First-principles data

HSE06 (partly with r2SCAN force constants) + T-matrix and Boltzmann transport run on wurtzite AlN (P63mc), As on Al's site, charge -2, As relaxed off the site, no free-carrier scattering, 1e20 defects/cm³, averaged over directions (remark: the same calculation in r2SCAN missed its lab check on dopants that give free carriers; the defect's scattering is probably a little low; from a small supercell, whose images affect the defect strongly) finished: lattice thermal conductivity at 300 K with defect scattering from force-constant changes only = 110 W m⁻¹ K⁻¹
PBEsol (partly with r2SCAN force constants) + T-matrix and Boltzmann transport run on B1 magnesium monoxide, substitutional P on the Mg site (P_Mg), charge +1, no free-carrier scattering (remark: the same calculation in r2SCAN missed its lab check on dopants that give free carriers; the defect's scattering is probably a little low) finished: lattice thermal conductivity at 300 K for a defect concentration of 1 × 10¹⁷ cm⁻³ = 54.2 W m⁻¹ K⁻¹, 300 K lattice thermal conductivity at a defect density of 1E18 cm-3 = 54.0 W m⁻¹ K⁻¹, κ_lat(300 K) at a defect concentration of 1×10¹⁹ cm⁻³ = 52.2 W m⁻¹ K⁻¹, 300 K lattice thermal conductivity at a defect density of 1E20 cm-3 = 41.0 W m⁻¹ K⁻¹, phonon thermal conductivity at 300 K and a defect density of 1 × 10²¹ cm⁻³ = 21.9 W m⁻¹ K⁻¹